DFT results

Within PBEsol on rescaled r2SCAN geometries, a free-standing 3.07 nm thick (111) film of Al₃Sc [Pm-3m] (thickness: 13 atomic layers, adsorbate: H (ordered, top side only), coverage: 3.5 atoms/nm²) (remark: this method missed its lab check on elements' work functions) is found to have a work function (mean of the top and bottom faces) of 4.27 eV.
Within rev-vdW-DF2, the (CH₃)₃CN adlayer on the Si-terminated (10-11) surface of hexagonal MoSi₂ (slab cell with a surface area of 1.07 nm²) (remark: the surface itself rearranges; a forced packing, past saturation) is found to have a work function (4.7 per nm²) of 3.58 eV and a mean Bader charge per adsorbate (4.7 per nm²) of -1.39 e.
A free-standing 0.34 nm thick (110) film of PtAl [P2₁3] (6 atomic layers, Al termination on both faces, as-cut d12 = 0.65 Å to the mixed Al/Pt subsurface layer) was studied in r2SCAN (remark: this method missed its lab check on elements' work functions), where its work function equals 4.52 eV.
Within RPBE//r2SCAN+rVV10, initially bare Al(110), after adsorbing 8.9 O per nm² (0.90 nm² cell) (remark: a rebuilt layer, which a real surface needn't reach; r2SCAN+rVV10 missed its lab check on level shifts) is found to have a work function of 4.04 eV and a change in work function from the unmodified surface of 0.01 eV.
Within r2SCAN+rVV10, Ni grown pseudomorphically on Al(110) (1 monolayer) (remark: includes a change of the substrate itself; a form with a torn or sheared substrate is lower) is found to have a work function of 4.66 eV, a shortest distance from the first layer to substrate Al of 2.26 Å, a magnitude of the top layer's Hirshfeld spin moment per atom of 0.00 μB and a top layer's d-band centre relative to the Fermi level of -1.60 eV.
Within RPBE on rescaled r2SCAN geometries, a free-standing 1.84 nm thick (010) film of NiSi [Pnma] (thickness: 11 atomic layers, adsorbate: N (ordered, top side only), coverage: 3.5 atoms/nm²) (remark: this method missed its lab check on elements' work functions) is found to have a work function (mean of the top and bottom faces) of 4.58 eV.
Within RPBE on rescaled r2SCAN geometries, a free-standing 0.43 nm thick (100) film of Mo₃Al [Pm-3n] (slab of 3 atomic layers ending in aluminum/molybdenum planes on both sides) (remark: this method missed its lab check on elements' work functions) is found to have a work function of 4.45 eV.
an adlayer of NH on Hf/N-terminated HfN(100) (1.03 nm² cell) was studied in rev-vdW-DF2 (remark: the program warned about an electronic state), where its work function (1.0 per nm²) equals 3.33 eV and its mean Bader charge per adsorbate (1.0 per nm²) equals -1.04 e.
A free-standing 0.66 nm thick (0001) film of NbSi₂ [P6₂22] (3-atomic-layer-thick film) was studied in r2SCAN (remark: this method missed its lab check on elements' work functions), where its work function equals 3.99 eV.
TiN (100) surface, bare before adsorption, with 1.4 × 10¹⁴ F atoms/cm² adsorbed (0.71 nm² slab cell) was studied in rev-vdW-DF2//r2SCAN+rVV10, where its work function equals 4.00 eV and its change in work function from the unmodified surface equals 0.81 eV.
A free-standing 4.97 nm thick (0001) film of WC [P-6m2] (35-layer slab, W-terminated on both sides) was studied in PBEsol on rescaled r2SCAN geometries (remark: this method missed its lab check on elements' work functions), where its work function equals 5.03 eV.
A free-standing 1.47 nm diameter [100] nanowire of IrAl [Pm-3m] (38 atoms/cell, cell formula Al₁₉Ir₁₉) was studied in RPBE on rescaled r2SCAN geometries (remark: this method missed its lab check on elements' work functions), where its work function equals 4.30 eV.
Within r2SCAN+rVV10, one Fe atom on free-standing monolayer 1T-TiS2 with two S vacancies, one in each face and as close as they can be (where it lands, in a periodic sheet of 46 atoms) is found to have a work function (on the atom's side) of 5.17 eV.
a C5H5 adsorbate layer on the iridium (211) surface (slab cell with a surface area of 1.09 nm²) was studied in rev-vdW-DF2 (remark: a forced packing, past saturation), where its work function (4.6 per nm²) equals 4.05 eV, its mean Bader charge per adsorbate (4.6 per nm²) equals -0.25 e, its work function (5.5 per nm²) equals 4.38 eV and its mean Bader charge per adsorbate (5.5 per nm²) equals -0.19 e.
A free-standing 0.59 nm diameter [100] nanowire of TiSi [Pnma] (12 atoms per repeat, as Ti6Si6) was studied in PBEsol on rescaled r2SCAN geometries (remark: this method missed its lab check on elements' work functions; partly reconstructed from the ideal cut; counted from a Fermi level inside its gap), where its work function equals 3.77 eV.
F-covered Mo(100) at a coverage of 1.3 F atoms/nm², starting from the clean surface (0.79 nm² slab cell) was studied in rev-vdW-DF2//r2SCAN+rVV10 (remark: a rebuilt layer, which a real surface needn't reach; r2SCAN+rVV10 missed its lab check on level shifts; r2SCAN+rVV10's magnetism here may be an artefact), where its work function equals 4.53 eV and its change in work function from the unmodified surface equals 0.17 eV.
Within rev-vdW-DF2, C-covered NiSi₂(111) surface with Si termination (atomic C adlayer) (slab cell with a surface area of 1.15 nm²) is found to have a work function (0.9 per nm²) of 4.90 eV and a mean Bader charge per adsorbate (0.9 per nm²) of -1.91 e.
Within RPBE on rescaled r2SCAN geometries, a free-standing 4.95 nm thick (111) film of Cu [Fm-3m] (24-atomic-layer-thick film) (remark: this method missed its lab check on elements' work functions) is found to have a work function of 4.57 eV.
an overlayer of NO on Al-terminated Al₃Ta(110) (slab cell with a surface area of 1.4 nm²) was studied in rev-vdW-DF2 (remark: the surface itself rearranges; at best metastable in rev-vdW-DF2), where its work function (5.7 per nm²) equals 5.47 eV.
a coherent epitaxial Zr layer on clean TiC(100) (θ = 3 ML) was studied in r2SCAN+rVV10, where its work function equals 4.11 eV, its shortest distance from the first layer to substrate C equals 2.30 Å, its Bader charge per atom of the first layer equals 0.33 e, its magnitude of the top layer's Hirshfeld spin moment per atom equals 0.60 μB and its top layer's d-band centre relative to the Fermi level equals 1.53 eV.
Within r2SCAN, a free-standing 1.5 nm diameter [0001] nanowire of Os [P63/mmc] (54 atoms per repeat) (remark: this method missed its lab check on elements' work functions; magnetic here, unlike the bulk, perhaps spuriously) is found to have a work function of 4.99 eV.
a SiCl overlayer on the Si-terminated (011) face of IrSi (b < a < c axis setting) (slab cell with a surface area of 1.57 nm²) was studied in rev-vdW-DF2, where its work function (7.6 per nm²) equals 5.09 eV, its mean Bader charge per adsorbate (7.6 per nm²) equals 0.31 e, its work function (10.2 per nm²) equals 5.17 eV and its mean Bader charge per adsorbate (10.2 per nm²) equals 0.22 e.
Within rev-vdW-DF2, the CH adlayer on the Si-terminated C54 TiSi₂(111) surface (slab cell with a surface area of 1.36 nm²) (remark: lies above a mixture of thinner and denser layers in rev-vdW-DF2) is found to have a work function (6.6 per nm²) of 3.98 eV and a mean Bader charge per adsorbate (6.6 per nm²) of -1.77 e.
Within r2SCAN, a free-standing 2.41 nm thick (100) film of CoSi [P2₁3] (44-atomic-layer slab, Co/Si termination on both sides, each cut 0.87 Å above the adjacent Co/Si layer) (remark: this method missed its lab check on elements' work functions; magnetic here, unlike the bulk, perhaps spuriously) is found to have a work function of 4.52 eV.
an atomic H adlayer on N-terminated ε-TaN(10-11) (slab cell with a surface area of 1.12 nm²) was studied in rev-vdW-DF2, where its work function (23.2 per nm²) equals 5.41 eV and its mean Bader charge per adsorbate (23.2 per nm²) equals -0.21 e.
Re grown pseudomorphically on Fe(100) (1 monolayer) was studied in r2SCAN+rVV10, where its work function equals 4.88 eV, its shortest distance from the first layer to substrate Fe equals 2.47 Å, its Bader charge per atom of the first layer equals -0.20 e, its magnitude of the top layer's Hirshfeld spin moment per atom equals 0.06 μB and its top layer's d-band centre relative to the Fermi level equals -0.85 eV.
initially bare RuAl(110), after adsorbing 1.0 H per nm² (1.00 nm² cell) was studied in r2SCAN+rVV10 (remark: r2SCAN+rVV10's magnetism here may be an artefact; this method missed its lab check on level shifts), where its work function equals 4.82 eV and its change in work function from the unmodified surface equals -0.01 eV.
Within rev-vdW-DF2, layer of C adatoms on the Al-terminated (001) surface of θ-phase CuAl₂ (slab cell with a surface area of 1.46 nm²) (remark: the surface itself rearranges; lies above a mixture of thinner and denser layers in rev-vdW-DF2) is found to have a work function (5.5 per nm²) of 4.09 eV and a mean Bader charge per adsorbate (5.5 per nm²) of -2.67 e.
surface-bound CH₂CHCHCH₂ on the (211) facet of rhodium (slab cell with a surface area of 1.07 nm²) was studied in rev-vdW-DF2, where its work function (0.9 per nm²) equals 4.53 eV, its mean Bader charge per adsorbate (0.9 per nm²) equals -0.13 e, its work function (1.9 per nm²) equals 4.19 eV, its mean Bader charge per adsorbate (1.9 per nm²) equals -0.17 e, its work function (2.8 per nm²) equals 4.20 eV and its mean Bader charge per adsorbate (2.8 per nm²) equals -0.23 e.
CH₂CHCH₂-covered Co/Si-terminated CoSi₂(110) (slab cell with a surface area of 1.21 nm²) was studied in rev-vdW-DF2 (remark: lies above a mixture of thinner and denser layers in rev-vdW-DF2), where its work function (4.1 per nm²) equals 3.75 eV, its mean Bader charge per adsorbate (4.1 per nm²) equals -0.82 e, its work function (5.8 per nm²) equals 4.03 eV and its mean Bader charge per adsorbate (5.8 per nm²) equals -0.74 e.
Within r2SCAN, a free-standing 0.94 nm diameter [10-10] nanowire of Ru [P63/mmc] (24 atoms per repeat) (remark: this method missed its lab check on elements' work functions; magnetic here, unlike the bulk, perhaps spuriously) is found to have a work function of 4.30 eV.
A free-standing 0.52 nm thick (100) film of Co [Fm-3m] (3-atomic-layer-thick film) was studied in PBEsol (remark: this method missed its lab check on elements' work functions), where its work function equals 4.86 eV.